Calculations on an O vacancy near the interface of HfSiO4 on Si(001) (2.7 Å into the amorphous HfSiO4 from interface 1, the upper (001) face of Si against HfSiO4, total charge 0, reaction: the O vacancy + H2 → 2 H on its cations) with HISS (remark: one path at one site in one model; an end point may not be fully relaxed; more than one step, with one saddle converged; the path dips below its end; the end differs between HSE06 and r2SCAN; not checked against measurements) yield an energy of the transition state relative to the final state of 1.67 eV.

Calculations on the gas-phase abstraction Ni(Me-amd)2 + H → Ni(CH3NC(CH3)NCH2)(Me-amd) + H2 (Me-amd: N,N'-dimethylacetamidinate) with PBE0-D3(BJ)//ωB97X-D3(BJ) (remark: the same calculation in ωB97M-V missed its lab check on activation energies; spin-contaminated) yield a H(TS) − H(separated reactants) at 298 K on the doublet (S = 1/2) surface of -21.0 kJ/mol.

With RPBE ΔSCF on r²SCAN+rVV10 geometries, we obtain for a Co atom (in C5H5Co; bonded to 5 C, and to 4 Mo of the surface) of the adsorbed product of the step CoCp2 → Co(C5H5)* + C5H5* on pristine Mo(110) (coverage 0.89 per nm²) (remark: not checked against measurements; the product may have lower forms; less sure for a transition metal in a compound) a core-level Co 2p3/2 binding-energy shift (relative to Co bonded to 7 C in gaseous CoCp(CO)2, after adding the adsorbate-free surface's work function) of -3.29 eV.

Calculations on the reaction Si3H8(g) → SiH(SiH3)2* + H* (dissociative adsorption; SiH(SiH3)2 goes to the Si adatom and H to the Si rest atom) at an adatom and the nearest rest atom (bare Si and bare Si) on clean Si(111)-(2×2) adatom reconstruction (1.54 nm² cell) with transition-state theory on r²SCAN+rVV10 (remark: this method missed its lab check on barriers) yield a log10 of the reaction rate per free site (s⁻¹) from the gas phase at 1 Torr and 400 °C of 0.1, a log10 of the reaction rate per free site (s⁻¹) from the gas phase at 1 Torr and 600 °C of 0.5, a log10 of the reaction rate per free site (s⁻¹) from the gas phase at 1 Torr and 800 °C of 0.7, a log10 of the reaction rate per free site (s⁻¹) from the gas phase at 1 Torr and 1000 °C of 0.9, a log10 of the rate constant (s⁻¹) for reaction from the adsorbed state at 400 °C of 8.0 and a log10 of the rate constant (s⁻¹) for reaction from the adsorbed state at 600 °C of 8.9.

With PBEsol ΔSCF on r²SCAN+rVV10 geometries, we obtain for an O atom (bonded to C, and to Ta of the surface) of intact adsorbed CF3COOH on distorted, bare (100) slab of cubic TaN (coverage 0.65 per nm²) (remark: not checked against measurements; the thin slab distorts; the surface is metastable, as it has a lower form; the slab is probably too thin, so it may be 0.4 eV off) an O 1s binding energy shift relative to O bonded to C in gas-phase CF3COOH (work function of the adsorbate-free surface added) of -4.74 eV.

Calculations on an O atom (of a hydroxyl; neighbours Zn at 1.99 Å (which has 4 O), Zn at 2.13 Å (4 O), Zn at 2.16 Å (5 O); H at 0.987 Å; 0.99 Å from the defect) at interstitial H (charge +1; as a hydroxyl; nearest metals Zn at 2.3 Å, Zn at 2.5 Å, Zn at 2.5 Å, Zn at 2.6 Å and Ga at 2.8 Å) in amorphous In-Ga-Zn oxide (In:Ga:Zn = 2:1:3) with r²SCAN with a full core hole (remark: such values missed their lab check; a learned potential made the glass) yield an O K-edge XAS onset shift vs. the same atom in the defect-free structure of 1.86 eV and a defect-induced shift of the same atom's O K-edge absorption centroid of 0.81 eV.

Calculations on the reaction 13 Al(CH3CH(CH2)CH3)3(g) + 2 IrF6(g) → Ir2Al9(s) + 4 AlF3(g) + 39 CH3C(CH2)CH3(g) + 39/2 H2(g) with ωB97M-V with measured sublimation enthalpies and rev-vdW-DF2's formation energy of the solid (remark: this method missed its lab check) yield a change in enthalpy on reaction, ΔH, at 298 K of -8.83 eV.

With r²SCAN, we obtain for N substituting for O, with H added, near the a-Al2O3/a-InGaZnO4 interface (2.5 Å into the amorphous InGaZnO4 from interface 1) (remark: one site in one model; the passivant doesn't stay bonded at the defect; this method missed its lab check) a d(O-H), q = +6 of 0.972 Å, a harmonic ν(O-H) at charge state +6 of 3669 1/cm, an anharmonic ν(O-H), q = +6 of 3498 1/cm, a harmonic O–deuterium stretch wavenumber, q = +6 of 2671 1/cm and a ν_anh(O-D), charge +6 of 2579 1/cm.

Calculations on the (C_N–V_B) defect complex in BN (#216) (charge 0, C3v symmetry) with HSE06 at r²SCAN's lattice yield an average distance between the defect C atom and 3 neighboring B atoms of 1.557 Å.

With ωB97M-V//ωB97X-D3(BJ), we obtain for the ligand-exchange pathway from Ti(CH3)Br3 + Al(CH3)3 to Ti(CH3)2Br2 + Al(CH3)2Br in the gas phase an Eckart tunneling coefficient of the highest-lying transition state at 100 °C of 1, an Eckart tunneling coefficient of the highest-lying transition state at 200 °C of 1, an Eckart tunneling coefficient of the highest-lying transition state at 300 °C of 1 and an Eckart tunneling coefficient of the highest-lying transition state at 400 °C of 1.

Calculations on one Sc atom on free-standing monolayer 1H-WSe2 with O in place of one Se of the upper face (where it lands from above) with r²SCAN+rVV10 yield a Bader partial charge of scandium of 1.51 e, a Hirshfeld magnetic moment of Sc of 0.41 μB, a N↑ − N↓ of 1 μB, a r_min(Sc–O) of 1.87 Å, a r_min(Sc–Se) of 2.67 Å and a r_min(Sc–W) of 2.75 Å.

With HSE06, we obtain for Be on C's site next to Be on C's site in C (Fd-3m) (charge 0, spin 1, about C3v symmetry, nucleus: Be with 3 C at 1.77 Å and 1 Be at 1.86 Å, part of the defect, 1.77 Å from the atom with the most spin) an A_iso(⁹Be) of 7.96 MHz, a dipolar hyperfine coupling constant T of ⁹Be (A∥ = a_iso + 2T) of 1.14 MHz, an e²qQ/h (⁹Be) of 0.41 MHz, an EFG asymmetry parameter η of 0.00, a spin density integrated over the atom's Voronoi cell of 0.143 electrons and a spin-up minus spin-down s occupation in the atom's PAW sphere of -0.009 electrons.

With r²SCAN ΔSCF on r²SCAN+rVV10 geometries, we obtain for a C atom (bonded to 3 H and C; 2.3 Å above the adsorbate-free surface's top heavy atom) of intact adsorbed SiH2(NEt2)2 on bare β-Si3N4(0001) (coverage 0.67 per nm²) (remark: not checked against measurements; the surface is metastable, as it has a lower form; partly dissociated, with a bond stretched by over 18%; at best metastable, as a reacted form is lower) a C 1s XPS binding-energy shift relative to C bonded to 3 H and C in gaseous bis(diethylamino)silane (BDEAS) of -0.25 eV, an initial-state part of the C 1s shift (relative to C bonded to 3 H and C in gaseous SiH2(NEt2)2) of 0.74 eV and a final-state (screening) part of the C 1s shift (relative to C bonded to 3 H and C in gaseous SiH2(NEt2)2) of -0.99 eV.

With B3LYP-D4/C-PCM with no outer waters, we obtain for [RuO2(C3H3O4)(OH)(H2O)] in water (trigonal bipyramidal, triplet, ligand bound by 1 carboxyl O, protonated at carboxyl O; ligand, in any protonation state: malonate) an O–H bond length for the most positively charged H of 0.975 Å, a vibrational ZPE of 291.1 kJ/mol and a number of atoms directly bonded to the ruthenium atom of 5.

With RPBE, we obtain for Cl on Si's site near Si on Hf's site in HfSi2 (#63) (remark: not checked against measurements) a formation energy relative to that of off-center Cl on Hf's site of -0.26 eV.

With RPBE on rescaled rev-vdW-DF2 geometries, we obtain for Rh in place of one Co atom 3.0 Å below the Co/Si-terminated CoSi(100) surface (remark: the same calculation in rev-vdW-DF2 missed its lab check on pure metals) a seg. energy (ref. like site at depth 4.3 Å, negative favors this site) of -0.06 eV.

Calculations on the (F_O–H_i) defect complex in alpha-quartz GeO2 (#152) (charge +1, spin 1/2, about C1 symmetry, nucleus: F with 1 Ge at 1.72 Å, part of the defect, 3.08 Å from the atom with the most spin) with PBEsol on HSE06 geometries (remark: this charge is never the stable one) yield a spin density integrated over the atom's Voronoi cell of 0.001 electrons.

With GGA-PBEsol, we obtain for vacancy-compensated Tb-doped Pca2₁ ZrO2, Tb on 6.25% of cation sites and vacancies on 1.56% of O sites (stress-free, one quasi-random Zr30Tb2O63 cell, uniform polarization reversal through the tetragonal structure) (remark: the same calculation in r2SCAN+rVV10 missed its lab check; real films switch at far lower fields) an ideal coercive field from the steepest point of the switching energy profile, forward of 7.0 MV/cm and an intrinsic coercive field from the maximum slope of the switching path, backward of 5.5 MV/cm.

With DLPNO-CCSD(T)/CBS//B3LYP-D4 plus ωB97M-V/SMD solvation, we obtain for the process S(O)2(OH)(OOH) + GeH(OH)(SiH3)2 → H2SO4 + GeH(OH)(SiH3)(OSiH3) in the aqueous phase (undissociated molecules at 1 mol/L in pure water, no explicit solvent) (remark: checked against only a few measurements) a free energy of reaction ΔG_r (T = 25 °C) of -474.1 kJ/mol.

With HSE06, we obtain for the (Li_Zn–Zn_Ga) defect complex in InGaZnO4 (#10) (Ga and Zn ordered in rows, charge +1, spin 3/2, about C1 symmetry, nucleus: Ga with 5 O at 1.87 to 2.14 Å, 1.91 Å from the atom with the most spin) (remark: the sign means little, as η is near 1) a nuclear quadrupole coupling constant (NQCC) of gallium-69 of -13.4 MHz and an EFG asymmetry parameter η of 0.91.

With HSE06, we obtain for the (In_Hf–Nb_Hf) defect complex in baddeleyite-type HfO2 (charge +1, spin 1/2, about C1 symmetry, nucleus: Nb with 7 O at 1.88 to 2.26 Å, part of the defect, 3.75 Å from the atom with the most spin) (remark: not checked against measurements) a ⁹³Nb quadrupole coupling constant e²Qq/h of -53.8 MHz and an EFG asymmetry parameter η of 0.14.

Calculations on a free-standing 0.83 nm thick (101) film of Al3Zr (#139) (D023 structure, 17 atomic layers, both faces Al-terminated and cut 0.49 Å above the next Al layer, 300 K, current along [010]) with RPBE on rescaled r²SCAN geometries (remark: not checked against measurements) yield a ballistic conductance per unit width for a Fermi level shift of -0.2 eV of 4.52 G₀/nm, a ballistic conductance per unit width for a Fermi level shift of -0.1 eV of 3.95 G₀/nm, a ballistic conductance per unit width for a Fermi level shift of +0.1 eV of 4.40 G₀/nm and a ballistic conductance per unit width for a Fermi level shift of +0.2 eV of 4.36 G₀/nm.

With PBEsol ΔSCF on r²SCAN+rVV10 geometries, we obtain for an N atom (in C2H8NSi; bonded to 2 C and Si) of reacted SiH3(NMe2) (split into C2H8NSi (on O) and H (on Si)) on dried amorphous SiO2, with strained, exposed Si and 1.4 free OH per nm² (coverage 0.69 per nm²) (remark: not checked against measurements; one small patch, and a learned potential made the glass; the surface is metastable, as it has a lower form; other products may be lower) a core-level N 1s binding-energy shift (relative to N bonded to 2 C and Si in gaseous SiH3(NMe2)) of -0.06 eV.

Calculations on the reactant complex of the gas-phase protolysis Ti(CH3CH(CH3)O)4 + HCOOH → Ti(CH3CH(CH3)O)3(HCOO) + CH3CH(CH3)OH (singlet) with PBE0-D3(BJ)//ωB97X-D3(BJ) (remark: not checked against measurements) yield an enthalpy relative to the separated reactants at 298 K of -63.4 kJ/mol.